DFT results

Task: estimate the r²SCAN molecular dynamics result for one impact of a neutral 15 eV Ar atom on reconstructed bare β-Si3N4(0001) (incidence angle 0° from the normal, aimed 0.1 Å from the highest Si, line passing an Si (0.6 Å below the top) at 0.10 Å and an N (at the top) at 1.66 Å, 0 K) (remark: one trajectory, not a mean).
Answer: maximum depth d_max of Ar below the topmost host atom (negative above it) -0.76 Å, smallest projectile–N internuclear distance during the collision 2.14 Å, smallest projectile–Si internuclear distance during the collision 1.62 Å, max. recoil KE of any Si slab atom 3.83 eV and max. recoil KE of any N slab atom 1.83 eV